When the recoil ejection of Mg from the surface of MgO(100), initially bare, with O swapped for 2 F at 5.7 nm⁻² (kick along the outward normal to the Mg atom, which has 1 Mg-O and 4 Mg-F bonds to the surface and lies 0.16 Å below the highest atom, 1.41 nm² cell at 0 K, one trajectory after a recoil of 13.44 eV) is calculated with r²SCAN molecular dynamics, the greatest force pulling the Mg back is 5.42 eV/Å, the rise of the Mg at the greatest force is 1.34 Å, the angle of its flight from the normal (as the Mg comes clear) is 8 degrees, the kinetic energy of its lateral motion (as the Mg comes clear) is 0.02 eV, the kinetic energy of the slab (as the Mg comes clear) is 1.13 eV and the largest displacement in the slab (as the Mg comes clear) is 0.67 Å.